Computed values

Crystal	Space group	System	Theory	Remark	Result
single S atom on free-standing graphene, V6 pore, 6 rim C–F terminations (one F per rim atom)	-	-	transition-state theory on HSE06-D3(BJ) on r²SCAN+rVV10 geometries	not checked against measurements; the atom probably desorbs more easily than it passes; rough, by a factor of ten or more; no tunnelling	log10 of the rate of crossing the barrier through the sheet in s⁻¹ (from where it lands, 25 °C) -26.0; log10 of the rate of crossing the barrier through the sheet in s⁻¹ (from where it lands, 400 °C) -4.4
hafnia (HfO2)	Pca21	(Ta_{Hf}–Sr_{Hf}) defect complex, charge -2, spin 1/2, about C1 symmetry, nucleus: Sr with 8 O at 2.27 to 3.05 Å, part of the defect, 3.7 Å from the atom with the most spin	PBEsol on HSE06 geometries	the electron may be partly the host's own; the isotropic part lacks core polarization	isotropic ⁸⁷Sr hyperfine coupling a -0.08 MHz; axial ⁸⁷Sr hyperfine coupling b (A∥ = a + 2b) -0.10 MHz
Ni segregated at the Σ3 (112)[1-10] symmetric tilt grain boundary in fcc Al	-	1 solute atom per 0.78 nm²	r2SCAN	not checked against measurements; may depend on the cell's size	free-surface segregation energy from a substitutional site in bulk Al (negative if bound) (solute left where the cleavage finds it) 0.38 eV
HCOOH* + F* -> HCOO* + HF* on Pt (111)	-	-	rev-vdW-DF2	this method missed its lab check; a lower minimum lies just before the saddle; the top lies below the separated reactants or products	activation barrier from the separately adsorbed reactants -0.33 eV